DFT results

bismuth diselenide (P63/mmc) by PBE+D3(BJ) => density of states within about 0.2 eV of the Fermi level 0.781 states/eV per atom, energy relative to the C2/m structure 250.1 meV/atom
NiCuSbAs (P3m1) by DFT-PBE => density of states within about 0.2 eV of the Fermi level 0.411 states/eV per atom, mean Fermi velocity 6.538 10⁵ m/s
tetragonal perovskite PbVO3 by DFT-PBEsol => density of states within about 0.2 eV of the Fermi level 0.353 states/eV per atom, spin polarisation near the Fermi level 99.96 %, largest spin moment on one atom 0.672 μB
Mg2CdZnSe4 (P4/mmm), -2.25% biaxial strain parallel to (110) by DFT-PBE (remark: doubtful) => density of states within about 0.2 eV of the Fermi level 0.107 states/eV per atom
NaMg4Sc (F-43m), [111] axis strained uniaxially by +2.4% by DFT-PBE => density of states within about 0.2 eV of the Fermi level 0.880 states/eV per atom
NaLiNbSe2 (P3m1) by DFT-r2SCAN => density of states within about 0.2 eV of the Fermi level 0.455 states/eV per atom
Mn3Fe5 (Cmm2), +6.75% [100]/[001] shear strain by DFT (LDA) => density of states within about 0.2 eV of the Fermi level 1.430 states/eV per atom, spin polarisation near the Fermi level 34.31 %, largest spin moment on one atom 2.079 μB
NaCl-type gallium arsenide by DFT-r2SCAN => density of states within about 0.2 eV of the Fermi level 0.532 states/eV per atom, mean Fermi velocity 9.322 10⁵ m/s, energy relative to the wurtzite structure 391.5 meV/atom